Calculated properties

aqueous cleavage of the Si-O bond of Si(OH)3-OH by HF with HCl, 3 extra explicit H2O, [preassociated etchant] = 1 M, associative alternative to the lowest-energy path found by r²SCAN-D4/SMD//B3LYP-D4 (remark: this method missed its lab check) -> ΔG‡(25 °C, largest rise from reactants or any earlier minimum) 56.8 kJ/mol